First-principles data

Si (Fd-3m), Te_Si at the 30° Shockley partial, Burgers vector 1/6⟨112⟩, line along ⟨110⟩, glide plane (111), core structure: glide set, with its core atoms paired along the line, one defect per 15.4 Å of line by HSE06 on r²SCAN geometries (remark: the same calculation in r2SCAN missed its lab check) => dislocation binding energy with the Fermi level at the middle of the band gap, positive if attractive, defect charge +2 in the bulk and +1 at the dislocation core 0.41 eV, segregation energy to the dislocation for charge state +2, sign chosen so that positive means attraction 0.27 eV, segregation energy to the dislocation for charge state +1, sign chosen so that positive means attraction 0.60 eV, segregation energy to the dislocation for charge state 0, sign chosen so that positive means attraction 1.01 eV
the reaction Al(CH3CH(CH2)CH3)3I* → Al(CH3CH(CH2)CH3)3* + I* on Al-terminated γ-TiAl(110) by harmonic transition-state theory on optB88-vdW//rev-vdW-DF2 (remark: the same calculation in rev-vdW-DF2 missed its lab check on barriers) => decadic logarithm of the forward rate coefficient in s⁻¹ at 200 °C 10.5, decadic logarithm of the forward rate coefficient in s⁻¹ at 300 °C 10.9, decadic logarithm of the forward rate coefficient in s⁻¹ at 400 °C 11.2, log10 of the reverse rate constant in s⁻¹ at 300 °C, per site at unit coverages 13.1
gas-phase ion-pair formation e⁻ + SiBr(NMe2)2 → Si(NMe2)2⁺ + Br⁻ + e⁻ by ωB97M-V//ωB97X-D3(BJ) (remark: not checked against measurements) => 0 K thermochemical limit for the reaction 6.38 eV
C2H6 on Ir(111) bearing a (2×2) quarter layer of O at fcc sites, non-dissociative adsorption, θ = 0.98 nm⁻² by r²SCAN+rVV10 => sum of the net atomic Bader charges over the adsorbate 0.08 e, change in work function on adsorption (ΔΦ) -0.49 eV